Calculated properties

| formula | space group | theory | mean distance between the bromine site and the 2 closest atoms [Å] |
|---|---|---|---|
| vanadium(III) bromide (VBr3) | C2/m | r2SCAN+D3(BJ) | 2.537 |
| C10H10F6BrN2P | C2/m | HSE06+D3 | 2.079 |